Computed values

gas-phase SiH$_{2}$Cl fragmenting into SiHCl and atomic hydrogen by CCSD(T)//ωB97X-D3(BJ) (remark: not checked against measurements) => bond dissociation energy (BDE) at 0 K 2.49 eV
gas-phase dissociation InMe2Et → InMeEt + CH3 by r2SCAN-D4//ωB97X-D3(BJ) (remark: not checked against measurements) => bond dissociation energy (BDE) at 0 K 2.39 eV
gas-phase BH$_{2}$(OH$_{2}$) fragmenting into BH(OH$_{2}$) and atomic hydrogen by r2SCAN-D4//ωB97X-D3(BJ) (remark: not checked against measurements; a structure keeps a stray imaginary mode; the neutral has a lower form) => bond dissociation energy (BDE) at 0 K 4.05 eV
the gas-phase dissociation SiF3(NHtBu) → SiF2(NHtBu) + F by PBE0-D3(BJ)//ωB97X-D3(BJ) (remark: not checked against measurements) => bond dissociation energy (BDE) at 0 K 6.75 eV
gas-phase V(CF$_{3}$)Cl$_{3}$ fragmenting into V(CF$_{3}$)Cl$_{2}$ and atomic chlorine by ωB97M-V//ωB97X-D3(BJ) (remark: not checked against measurements) => bond dissociation energy (BDE) at 0 K 3.14 eV
gas-phase CoOI fragmenting into CoO and atomic iodine by CCSD(T)//ωB97X-D3(BJ) (remark: not checked against measurements) => bond dissociation energy (BDE) at 0 K 2.76 eV
gas-phase dissociation IrCp(C2H4)(CO) → IrCp(CO) + C2H4 by PBE0-D3(BJ)//ωB97X-D3(BJ) (remark: not checked against measurements; a ground state's spin is unsure) => bond dissociation energy (BDE) at 0 K 2.71 eV
gas-phase ZnH(SiH$_{3}$) fragmenting into Zn(SiH$_{3}$) and atomic hydrogen by ωB97M-V//ωB97X-D3(BJ) (remark: not checked against measurements) => bond dissociation energy (BDE) at 0 K 3.26 eV
gas-phase dissociation AlMe(NEt2) → AlMe + NEt2 by PBE0-D3(BJ)//ωB97X-D3(BJ) (remark: not checked against measurements) => bond dissociation energy (BDE) at 0 K 2.35 eV
gas-phase C$_{2}$F$_{4}$ fragmenting into C$_{2}$F$_{3}$ and atomic fluorine, parent molecule: tetrafluoroethylene by r2SCAN-D4//ωB97X-D3(BJ) (remark: not checked against measurements) => bond dissociation energy (BDE) at 0 K 5.30 eV
the gas-phase dissociation TaCl4(OtBu) → TaCl3(OtBu) + Cl by PBE0-D3(BJ)//ωB97X-D3(BJ) (remark: not checked against measurements) => bond dissociation energy (BDE) at 0 K 3.93 eV
gas-phase dissociation W(NtBu)(NMe2)2 → W(NMe2)2 + NtBu by ωB97M-V//ωB97X-D3(BJ) (remark: not checked against measurements; a ground state's spin is unsure) => bond dissociation energy (BDE) at 0 K 5.67 eV
gas-phase dissociation CuCp(CNMe) → Cu(CNMe) + Cp, CNMe: methyl isocyanide by B2GP-PLYP-D3(BJ)//ωB97X-D3(BJ) (remark: not checked against measurements) => bond dissociation energy (BDE) at 0 K 3.95 eV
gas-phase dissociation RuMe(CO) → RuMe + CO by r2SCAN-D4//ωB97X-D3(BJ) (remark: not checked against measurements) => bond dissociation energy (BDE) at 0 K 2.45 eV
the gas-phase dissociation IrOBr2 → IrBr2 + O by CCSD(T)//ωB97X-D3(BJ) (remark: not checked against measurements; some of this molecule's thresholds have a large triples correction) => bond dissociation energy (BDE) at 0 K 4.36 eV
gas-phase dissociation ZrCp2Me2 → ZrCpMe2 + Cp by PBE0-D3(BJ)//ωB97X-D3(BJ) (remark: not checked against measurements) => bond dissociation energy (BDE) at 0 K 4.22 eV
the gas-phase dissociation ZnEt2(thf) → ZnEt2 + THF, thf: tetrahydrofuran by B2GP-PLYP-D3(BJ)//ωB97X-D3(BJ) (remark: not checked against measurements) => bond dissociation energy (BDE) at 0 K 0.35 eV
gas-phase dissociation ZnMeCl → ZnCl + CH3 by r2SCAN-D4//ωB97X-D3(BJ) (remark: not checked against measurements) => bond dissociation energy (BDE) at 0 K 3.01 eV
gas-phase dissociation SiH2(OtBu) → SiH(OtBu) + H by CCSD(T)//ωB97X-D3(BJ) (remark: not checked against measurements) => bond dissociation energy (BDE) at 0 K 2.30 eV
gas-phase dissociation SiMe(SiH3) → SiMe + SiH3 by CCSD(T)//ωB97X-D3(BJ) (remark: not checked against measurements) => bond dissociation energy (BDE) at 0 K 2.57 eV
gas-phase ZrF$_{4}$(NH$_{3}$) fragmenting into ZrF$_{3}$(NH$_{3}$) and atomic fluorine by ωB97M-V//ωB97X-D3(BJ) (remark: not checked against measurements) => bond dissociation energy (BDE) at 0 K 6.78 eV
gas-phase dissociation ZnMe(SH) → Zn(SH) + CH3 by PBE0-D3(BJ)//ωB97X-D3(BJ) (remark: not checked against measurements) => bond dissociation energy (BDE) at 0 K 3.02 eV
gas-phase BClI fragmenting into BCl and atomic iodine by PBE0-D3(BJ)//ωB97X-D3(BJ) (remark: not checked against measurements) => bond dissociation energy (BDE) at 0 K 2.23 eV
the gas-phase dissociation Ag(C2H4) → Ag + C2H4 by r2SCAN-D4//ωB97X-D3(BJ) (remark: not checked against measurements) => bond dissociation energy (BDE) at 0 K 0.18 eV